Simulation summary

With rev-vdW-DF2, we obtain for the reaction Al(CH3)2(Cp)* → Al(CH3)(Cp)* + CH3* on Al/Rh-terminated RhAl(110) (remark: this method puts whole depositions too far uphill) a reaction energy (each species adsorbed separately) of -0.19 eV.
Calculations on the reaction AsH2* + H* → AsH* + H2(g) (elimination from an adsorbed fragment; the group's H leaves with the other site's H) at two neighbouring rebonded atoms at a step's foot (Si-AsH2 and Si-H) on otherwise H-passivated Si(001)-2×1 surface with rebonded SB steps (4.73 nm² cell) with RPBE//r2SCAN+rVV10 (remark: not checked against measurements; the path's product lies well above the lowest) yield a reaction energy (to the adsorbed products, before desorption) of 1.93 eV.
Calculations on the reaction [C3H4F3S]* + MoCl5 → Cl* + [C3H4F3S]MoCl4 at a full inhibitor layer of CF3C2H4SH (bound by CF3C2H4SH + OH* → C3H4SF3* + H2O; 2.7 per nm²) on amorphous Al<sub>2</sub>O<sub>3</sub> with 7.2×10¹⁴ OH/cm² (1.11 nm² cell) with r2SCAN+rVV10 (remark: not checked against measurements; one patch of a glass that a learned potential made; the slab has a lower form) yield a reaction energy (from the separated reactants to the separated products) of -0.57 eV.
Calculations on the reaction O-H* + HfCl4 → O-HfCl3* + HCl at a full inhibitor layer of butanoic acid (bound by nPrCOOH + OH* → C4H7O2* + H2O; 3.4 per nm²) on amorphous SiO<sub>2</sub> with 4.1×10¹⁴ OH/cm² (1.45 nm² cell) with optB88-vdW//r2SCAN+rVV10 (remark: not checked against measurements; one patch of a glass that a learned potential made; the slab has a lower form) yield a reaction energy (from the separated reactants to the adsorbed products) of -0.76 eV and a reaction energy (from the separated reactants to the separated products) of -0.02 eV.
Calculations on the reaction NH3* → NH2* + H* on Ru(0001) precovered with 1.3 chd per nm² (1.59 nm² cell, chd: 1,3-cyclohexadiene) with RPBE//rev-vdW-DF2 (remark: not checked against measurements; the search may have missed a lower arrangement of the layer) yield a reaction energy (each species adsorbed separately) of -0.04 eV.
Calculations on the loss of one N atom from adsorbed CH<sub>3</sub>N to the Mo(321) surface, leaving CH<sub>3</sub>* and N* with r2SCAN+rVV10//rev-vdW-DF2 (remark: not checked against measurements) yield a reaction energy (each species adsorbed separately) of -0.83 eV.
Calculations on the reaction MoOCl4 → MoOCl3* + Cl* on bare W(110) (1.13 nm² cell) with RPBE//r2SCAN+rVV10 (remark: not checked against measurements) yield a reaction energy (from the separated reactants to the adsorbed products, with the surface annealed) of -4.71 eV.
Calculations on the reaction (Cp)* → CHCHCHCHCH* on Si-terminated PtSi(011) (axes b < a < c) with r2SCAN+rVV10//rev-vdW-DF2 (remark: not checked against measurements) yield a reaction energy (each species adsorbed separately) of 0.24 eV.
Calculations on the reaction Hf(OiPr)4 → C12H27HfO4* + H* (by C-H scission; Hf(OiPr)4 = tetraisopropoxohafnium) at a full inhibitor layer of acetylacetone (enol) (bound by Hacac → C5H7O2* + ½ H2; 2.7 per nm²) on clean Cu(111) (1.48 nm² cell) with optB88-vdW//r2SCAN+rVV10 (remark: not checked against measurements; a product has no bond to the surface, and might desorb; the inhibitors move aside, over an unknown barrier) yield a reaction energy (from the separated reactants to the adsorbed products) of -1.77 eV.
With r2SCAN+rVV10, we obtain for the reaction Y-O + HF → Y-F + H-O of one molecule with one Y-O bond in non-crystalline Y<sub>2</sub>Si<sub>2</sub>O<sub>7</sub> (at one 2.44 Å bond picked as typical, with the attacked Y bonded to 7 O, and the leaving O to 1 Si and 2 Y at angles of 102° and 136° to the bond) (remark: this method missed its lab check on reaction energies; a learned potential made the glass; other bonds change too; the search is unsure in glasses with a metal; the molecule falls apart with no barrier) a reaction energy (from the free gas and the empty glass, negative if favourable) of -0.68 eV.
With rev-vdW-DF2, we obtain for the reaction acac* → CH3C(O)CC(CH3)O* + H* on Al/Ni-terminated NiAl(110) (acac: acetylacetonate) (remark: not checked against measurements) a reaction energy (each species adsorbed separately) of -0.05 eV.
Calculations on SiI* + H* → HI* + Si* on an Si-terminated Mo<sub>5</sub>Si<sub>3</sub>(110) slab with RPBE//rev-vdW-DF2 (remark: not checked against measurements) yield a reaction energy (each species adsorbed separately) of 1.75 eV.
With optB88-vdW//r2SCAN+rVV10, we obtain for the reaction NH2* + tBuCOOH → O2CtBu* + NH3 (tBuCOOH = pivalic acid) on amorphous Si<sub>3</sub>N<sub>4</sub> film surface with NH<sub>2</sub> and NH site densities of 4.3 and 4.3 nm⁻², respectively (1.16 nm² cell) (remark: not checked against measurements; its edge-sharing tetrahedra may be unusually reactive; one patch of a glass that a learned potential made; the slab has a lower form) a reaction energy (from the separated reactants to the adsorbed products) of -1.14 eV, a reaction energy (from the separated reactants to the separated products) of -0.74 eV, a reaction energy (from the separated reactants to the separated products, with the surface annealed) of -0.88 eV and a desorption energy of the gaseous product of 0.40 eV.
With RPBE//rev-vdW-DF2, we obtain for the Nb(CH<sub>3</sub>)<sub>3</sub>Cl<sub>2</sub> + SiH<sub>3</sub> → Nb(CH<sub>3</sub>)<sub>3</sub>Cl + SiH<sub>3</sub>Cl reaction with all species adsorbed on Si-terminated NbSi<sub>2</sub>(10-12) (remark: this method puts whole depositions too far uphill) a reaction energy (each species adsorbed separately) of -0.40 eV.
Calculations on the reaction [C6H6N]* + Ru(tmm)(CO)3 → [C6H6N]Ru(tmm)(CO)2* + CO (Ru(tmm)(CO)3 = tricarbonyl(trimethylenemethane)ruthenium) at a full inhibitor layer of aniline (bound by aniline + OH* → C6H6N* + H2O; 3.8 per nm²), less one molecule per cell, on disordered RuO<sub>2</sub> on Ru(0001) with an OH density of 3.8 nm⁻² (ruthenium native-oxide model) (1.57 nm² cell) with rev-vdW-DF2//r2SCAN+rVV10 (remark: not checked against measurements; a spectator ligand has slipped on or left its metal; its electronic state is in doubt; one patch of a glass that a learned potential made) yield a reaction energy (from the separated reactants to the separated products) of 1.68 eV.
With r2SCAN+rVV10//rev-vdW-DF2, we obtain for the breakup of surface-bound SiF<sub>2</sub>N(CH<sub>3</sub>)<sub>2</sub> into surface-bound SiFN(CH<sub>3</sub>)<sub>2</sub> and F fragments on (021)-oriented, Si-terminated C49 TiSi<sub>2</sub> (crystal axes chosen so that a < c < b) (remark: not checked against measurements) a reaction energy (each species adsorbed separately) of 0.03 eV.
With r2SCAN on r2SCAN+rVV10 geometries, we obtain for the reaction Ta-N + HF → Ta-F + H-N of one molecule with one Ta-N bond in amorphous Ta3N5 (at one 1.96 Å bond picked for a low transition state, with the attacked Ta bonded to 5 N, and the leaving N to 3 Ta at angles of 98° and 151° to the bond) (remark: the same calculation in r2SCAN+rVV10 missed its lab check on reaction energies; a learned potential made the glass; other bonds change too; the search is unsure in glasses with a metal; the molecule falls apart with no barrier; the attacked bond doesn't fully break) a reaction energy (from the free gas and the empty glass, negative if favourable) of -0.66 eV.
Calculations on CH<sub>3</sub>CH(CH<sub>2</sub>)CH<sub>3</sub> ligand dissociation on Al/Sc-terminated Al<sub>3</sub>Sc(111) (Al(CH<sub>3</sub>CH(CH<sub>2</sub>)CH<sub>3</sub>)Cl* → AlCl* + CH<sub>3</sub>CH(CH<sub>2</sub>)CH<sub>3</sub>*) with optB88-vdW//rev-vdW-DF2 (remark: this method puts whole depositions too far uphill) yield a reaction energy (each species adsorbed separately) of 0.47 eV.
Calculations on the dissociation of adsorbed Ir(PF<sub>3</sub>) into adsorbed Ir and PF<sub>3</sub> on the Si-terminated (011) surface of IrSi (lattice parameters b < a < c) with optB88-vdW//rev-vdW-DF2 (remark: this method puts whole depositions too far uphill) yield a reaction energy (each species adsorbed separately) of 0.87 eV.
With optB88-vdW//rev-vdW-DF2, we obtain for the reaction CH3CC* → CH2CC* + H* on Sc/Si-terminated ScSi(010) (axes c < a < b) (remark: not checked against measurements) a reaction energy (each species adsorbed separately) of -0.22 eV.
With optB88-vdW//rev-vdW-DF2, we obtain for Si<sub>3</sub>H<sub>8</sub>* + Cl* → SiH<sub>3</sub>SiH<sub>2</sub>SiH<sub>2</sub>* + HCl* on Ru/Si-terminated CsCl-type RuSi(110) (remark: not checked against measurements; an adsorbate has partly split) a reaction energy (each species adsorbed separately) of 0.88 eV.
Calculations on the loss of one H atom from adsorbed CH<sub>3</sub>CH<sub>2</sub>CHC to the Rh(211) surface, leaving CH<sub>3</sub>CHCHC* and H* with optB88-vdW//rev-vdW-DF2 (remark: not checked against measurements) yield a reaction energy (each species adsorbed separately) of -0.38 eV.
Calculations on SiI<sub>2</sub>N(CH<sub>3</sub>)<sub>2</sub>(ads) → N(CH<sub>3</sub>)<sub>2</sub>(ads) + SiI<sub>2</sub>(ads) on Mo<sub>3</sub>Si(110) with Si termination with r2SCAN+rVV10//rev-vdW-DF2 (remark: not checked against measurements) yield a reaction energy (each species adsorbed separately) of 0.32 eV.
Calculations on the Ni(CO)<sub>4</sub>* fragmentation step giving Ni(CO)<sub>3</sub>* + CO* on a NiSi(111) slab with an Ni/Si mixed termination with RPBE//rev-vdW-DF2 (remark: this method puts whole depositions too far uphill) yield a reaction energy (each species adsorbed separately) of -1.04 eV.